Crystal	Symmetry	System	Functional	Result
Sc5As4Se	I4/m	-	r²SCAN	lattice parameter a 8.661 Å; c-axis lattice parameter 5.479 Å; density 4.876 g/cm3; average nearest-neighbor distance 2.705 Å
NbW2S3Te3	Cm	-	r2SCAN+D3(BJ)	lattice parameter a 13.60 Å; lattice constant b 3.415 Å; c-axis lattice parameter 10.46 Å; density 7.663 g/cm3; average nearest-neighbor distance 2.504 Å; ∠(a, c) of the conventional cell 123.0 °
Sc3SbTe2	C2/m	Immm ordering	r²SCAN	lattice parameter a 7.204 Å; lattice constant b 12.54 Å; c-axis lattice parameter 4.172 Å; density 5.526 g/cm3; average nearest-neighbor distance 2.908 Å
Ti2N2S	Cmc2_1	+2% [001] uniaxial strain	r²SCAN	lattice parameter a 11.37 Å; lattice constant b 5.899 Å; c-axis lattice parameter 5.439 Å; density 2.837 g/cm3; average nearest-neighbor distance 1.973 Å; minimum first-shell distance around Ti 1.895 Å